* NdRh₂B₂C [I4/mmm]: r2SCAN meta-GGA ρ × λ (worst axis) 16.2 ×10⁻¹⁶ Ω m²
* NaLiMn<sub>2</sub>Br<sub>6</sub> [R3]: r²SCAN+U+rVV10 shifted to the HSE06 gap index of refraction at 589 nm for light polarized perpendicular to the c-axis 1.93, n<sub>c</sub>(589 nm) 1.94